1. In3ZnLaBa [P3m1, trigonal]: r²SCAN density of states within about 0.4 eV of the Fermi energy 0.367 states/eV per atom, maximum zone-centre phonon frequency ω_max of the modelled cell 156.2 cm-1
2. Sc2SiTe [R-3m, rhombohedral]: r²SCAN density of states within about 0.4 eV of the Fermi energy 0.188 states/eV per atom
3. YLaP2 [P4/mmm, tetragonal]: BEEF-vdW density of states within about 0.4 eV of the Fermi energy 0.143 states/eV per atom, excess enthalpy over a mechanical mixture of Fm-3m LaP and Fm-3m YP 50.87 meV atom⁻¹
4. TaZrN [P4/nmm, tetragonal]: r²SCAN density of states within about 0.4 eV of the Fermi energy 0.420 states/eV per atom
5. Sn3LaP4 [Pm-3m, cubic]: HSE (remark: doubtful) density of states within about 0.4 eV of the Fermi energy 0.279 states/eV per atom
6. PtWTa2Se8 [P3m1, trigonal]: rSCAN density of states within about 0.4 eV of the Fermi energy 0.500 states/eV per atom
7. VNbB8 [C2/m, monoclinic]: HSE density of states within about 0.4 eV of the Fermi energy 0.251 states/eV per atom, Voigt–Reuss–Hill shear modulus 216.2 GPa, Young's modulus E in the Hill approximation 509.5 GPa, maximum zone-centre phonon frequency ω_max of the modelled cell 905.3 cm-1, excess enthalpy over a mechanical mixture of Immm VB4 and Immm NbB4 32.81 meV atom⁻¹, isotropic Poisson ratio (VRH) 0.178
8. Al2AuAg [P4mm, tetragonal]: GAM (remark: doubtful: it relaxed to a cell whose proportions differ from the given one's by over 8%) density of states within about 0.4 eV of the Fermi energy 0.258 states/eV per atom, excess enthalpy over a mechanical mixture of P4/nmm AuAl and P4/nmm AgAl -3.154 meV atom⁻¹
9. TiTe [Pnma, orthorhombic], in the ZrTe lattice: LDA density of states within about 0.4 eV of the Fermi energy 0.893 states/eV per atom
10. FeLaSi3 [Fmm2, orthorhombic]: rev-vdW-DF2+U density of states within about 0.4 eV of the Fermi energy 0.481 states/eV per atom
11. Mn2Ce2SiGe [P4mm, tetragonal]: r²SCAN density of states within about 0.4 eV of the Fermi energy 1.735 states/eV per atom, maximum zone-centre phonon frequency ω_max of the modelled cell 354.3 cm-1, excess enthalpy over a mechanical mixture of P4/nmm CeMnSi and P4/nmm CeMnGe 2.27 meV atom⁻¹
12. MoV [Cmmm, orthorhombic]: r²SCAN+SOC density of states within about 0.4 eV of the Fermi energy 0.900 states/eV per atom